DFT results

silicon dangling bond backed by one germanium, one oxygen and one silicon atom near the interface of HfO2/SiO2 on Si0.5Ge0.5(001) strained to the silicon lattice, 0.4 Å into the Si0.5Ge0.5 from interface 4, the lower (001) face of Si0.5Ge0.5 against SiO2, total charge 0, reaction: among the atoms of Si• + HF, a step that breaks Hf-F and forms Si-F / r2SCAN + transition-state theory with a kT/h prefactor (remark: one path at one site in one model; a more direct path may be much lower; the reactants have a lower arrangement; not checked against measurements) / lg k_f at 125 °C, k_f in s⁻¹ -7.7 / lg k_f at 400 °C, k_f in s⁻¹ 0.9